* ScGaAl2N4 [Cmmm, no. 65], gallium-site germanium, substitution level 1/4: mBEEF (remark: doubtful) net spin moment of the cell 0.190 μB, largest spin moment on one atom 0.114 μB
* Mg2Y2AgAu3 [I4mm, no. 107]: MACE-MPA-0 (machine-learned potential) formation energy -0.63 eV/atom